Calculated properties

DD-r2SCAN gives an arsenic–hydrogen defect pair (As_{N}–H_{i}) in wurtzite GaN (in its lowest form at each charge) (remark: not checked against measurements) a relaxation volume (charge +1, Fermi level at the valence band top) of 21.8 Å³, a relaxation volume (charge +1, Fermi level at the conduction band bottom) of 27.9 Å³, a slope of the formation energy with tensile biaxial strain in the (001) plane (charge +1, Fermi level at the valence band top) of -538 meV/%, a slope of the formation energy with tensile strain under uniaxial stress along [100] (charge +1, Fermi level at the valence band top, minimum over orientations) of -196 meV/% and a slope of the formation energy with tensile strain under uniaxial stress along [100] (charge +1, Fermi level at the valence band top, maximum over orientations) of -152 meV/%.
GGA-PBEsol gives Fe on Sc's site in L12 Al3Sc (Pm-3m) (remark: not checked against measurements) a relaxation volume of -9.6 Å³, a local moment on the solute of 2.2 μB, a change in the total moment from the defect of 2.4 μB, a slope of the formation energy with tensile biaxial strain in the (001) plane of 86 meV/% and a slope of the formation energy with tensile strain under uniaxial stress along [100] of 35 meV/%.
r²SCAN gives a carbon–magnesium defect pair (C_{O}–Mg_{Hf}) in o-HfO2 (Pca21) (in its lowest form at each charge) (remark: not checked against measurements) a relaxation volume (charge +2, Fermi level at the valence band top) of 4.0 Å³, a relaxation volume (charge +2, Fermi level at the conduction band bottom) of 7.6 Å³, a slope of the formation energy with tensile biaxial strain in the (001) plane (charge +2, Fermi level at the valence band top) of -64 meV/% and a slope of the formation energy with tensile strain under uniaxial stress along [100] (charge +2, Fermi level at the valence band top) of -24 meV/%.
DD-r2SCAN predicts that chromium at the aluminum position (Cr_{Al}) in wurtzite AlN (in its lowest form at each charge) (remark: not checked against measurements) has a relaxation volume (charge -1, Fermi level at the valence band top) of 6.2 Å³, a relaxation volume (charge -1, Fermi level at the conduction band bottom) of -0.8 Å³, a slope of the formation energy with tensile biaxial strain in the (001) plane (charge -1, Fermi level at the valence band top) of -277 meV/% and a slope of the formation energy with tensile strain under uniaxial stress along [100] (charge -1, Fermi level at the valence band top) of -98 meV/%.
r2SCAN (VASP) predicts that In on Al's site at the coherent twin boundary on (111) in Al (Fm-3m) has a relaxation volume (far from the fault) of 9.6 Å³.
HSE predicts that iron at the silicon position (Fe_{Si}) in 3C-SiC (F-43m) (in its lowest form at each charge) (remark: not checked against measurements) has a relaxation volume (charge -1, Fermi level at the valence band top) of 4.7 Å³, a relaxation volume (charge -1, Fermi level at the conduction band bottom) of 5.1 Å³, a slope of the formation energy with tensile biaxial strain in the (001) plane (charge -1, Fermi level at the valence band top) of -90 meV/% and a slope of the formation energy with tensile strain under uniaxial stress along [110] (charge -1, Fermi level at the valence band top) of -48 meV/%.
r²SCAN predicts that interstitial carbon (C_{i}) in alpha-quartz SiO2 (P3221) (in its lowest form at each charge) (remark: not checked against measurements) has a relaxation volume (charge 0) of 19.0 Å³, a slope of the formation energy with tensile biaxial strain in the (001) plane (charge 0) of -81 meV/%, a slope of the formation energy with tensile strain under uniaxial stress along [100] (charge 0, minimum over orientations) of -65 meV/% and a slope of the formation energy with tensile strain under uniaxial stress along [100] (charge 0, maximum over orientations) of -12 meV/%.
HSE predicts that interstitial carbon (C_{i}) in β-Ga2O3 (C2/m) (in the lowest form on its migration path) (remark: a rival form or path lies close; not checked against measurements) has a relaxation volume (charge +4, Fermi level at the valence band top) of 15.0 Å³ and a relaxation volume (charge +4, Fermi level at the conduction band bottom) of 44.7 Å³.
HSE gives an aluminum–vacancy defect pair (Al_{Zn}–V_{In}) in monoclinic InGaZnO4 (P2/m) (with its cations ordered, in its lowest form at each charge) (remark: not checked against measurements) a relaxation volume (charge -1, Fermi level at the valence band top) of -3.5 Å³ and a relaxation volume (charge -1, Fermi level at the conduction band bottom) of -7.2 Å³.
DD-r2SCAN predicts that a vacancy (V_{Si}) in diamond cubic Si (in its lowest form at each charge) (remark: the spin is unsure) has a relaxation volume (charge 0) of -21.1 Å³, a slope of the formation energy with tensile biaxial strain in the (001) plane (charge 0, minimum over orientations) of 46 meV/%, a slope of the formation energy with tensile biaxial strain in the (001) plane (charge 0, maximum over orientations) of 402 meV/%, a slope of the formation energy with tensile strain under uniaxial stress along [110] (charge 0, minimum over orientations) of 22 meV/% and a slope of the formation energy with tensile strain under uniaxial stress along [110] (charge 0, maximum over orientations) of 188 meV/%.
r²SCAN predicts that interstitial fluorine (F_{i}) in orthorhombic NiSi (Pnma) (remark: a host atom left its site as it relaxed) has a relaxation volume (192-site supercell) of 15.6 Å³, a distance from the defect atom to the nearest Si atom of 1.63 Å and a Bader charge of the F defect atom of -0.93 e.
r²SCAN gives off-center O on the Si site in orthorhombic TiSi (Pnma) a relaxation volume (192-site supercell) of -4.3 Å³, a distance from the defect atom to the nearest Ti atom of 1.89 Å, a displacement of the O defect atom from the center of its site of 0.81 Å and a Bader charge of the O defect atom of -1.34 e.